Computed values

When a-Si50N50 (at.%, ρ = 2.738 g/cm³) is calculated with r2SCAN+rVV10 (remark: a learned potential made the glass), the Young's modulus is 212 GPa, the mean number of nearest neighbours is 3.50, the average bond length is 1.850 Å, the formation energy is -0.839 eV per atom and the hydrostatic pressure is -5.8 GPa.
We ran r²SCAN on a-Al0.77Hf0.23O1.135N0.32 (remark: a learned potential made the glass) and found that its static relative permittivity εr is 11.2.
We ran r2SCAN with HSE06's shift on amorphous 69.8ZrO2·26TiO2·4.2Ta2O5 (remark: a learned potential made the glass) and found that its calculated Tauc gap is 4.34 eV and its real part of the refractive index at 633 nm is 2.264.
We ran r2SCAN with HSE06's shift on a-Ge33Se34S33 (remark: a learned potential made the glass) and found that its real part of the refractive index at 1550 nm is 2.220.
When a-Si0.73B0.27O1.032N0.556 is calculated with r²SCAN (remark: a learned potential made the glass), the static relative permittivity εr is 4.76.
We ran r²SCAN on amorphous 54HfO2·29.6ZrO2·5.8Al2O3·10.6SiO2 (remark: a learned potential made the glass) and found that its static relative permittivity εr is 16.7.
When amorphous 66.7SiO2·16.7Al2O3·16.7P2O5 is calculated with r²SCAN (remark: a learned potential made the glass), the static relative permittivity εr is 4.51.
When a-(In2O3)0.235(SnO2)0.469(ZnO)0.296 is calculated with r2SCAN with HSE06's shift (remark: a learned potential made the glass), the calculated Tauc gap is 2.11 eV and the real part of the refractive index at 633 nm is 2.108.
We ran HSE on a-As48Se52 (remark: a learned potential made the glass) and found that its calculated energy gap excluding band tails is 2.07 eV.
We ran r2SCAN+rVV10 on amorphous 23.5Al2O3·40.7HfO2·35.8SiO2 (remark: a learned potential made the glass) and found that its mass density is 5.143 g/cm3, its Young's modulus is 119 GPa, its mean coordination of the cations is 4.94, its average bond length is 1.889 Å and its formation energy is -3.29 eV per atom.
We ran r2SCAN+rVV10 on amorphous 35.1La2O3·47.3HfO2·17.6Al2O3 (remark: a learned potential made the glass) and found that its mass density is 6.591 g/cm3, its Young's modulus is 99.3 GPa, its mean coordination of the cations is 6.01, its average bond length is 2.256 Å and its formation energy is -3.64 eV per atom.
When a-Ge34Sb12Te54 is calculated with r2SCAN+rVV10 (remark: a learned potential made the glass), the mass density is 5.617 g/cm3, the Young's modulus is 25.5 GPa, the mean number of nearest neighbours is 2.84, the average bond length is 2.765 Å and the formation energy is 0.0483 eV per atom.
When amorphous Al74Si26 oxide is calculated with a learned potential, the mass density is 2.739 g/cm3, the number density is 81.32 atoms/nm³ and the average cation CN is 4.32.
When amorphous 37SnO2·33ZnO·30SiO2 is calculated with r2SCAN with HSE06's shift (remark: a learned potential made the glass), the real part of the refractive index at 633 nm is 1.845.
When amorphous Si61Y39 oxynitride with 31% N is calculated with r2SCAN+rVV10 (remark: a learned potential made the glass), the mass density is 3.784 g/cm3, the Young's modulus is 114 GPa, the mean coordination of the cations is 4.91, the average bond length is 2.012 Å and the formation energy is -2.70 eV per atom.
When amorphous Hf58Al42 oxynitride with 31% N is calculated with r2SCAN+rVV10 (remark: a learned potential made the glass), the mass density is 7.516 g/cm3, the Young's modulus is 165 GPa, the mean coordination of the cations is 5.36, the average bond length is 2.024 Å and the formation energy is -2.86 eV per atom.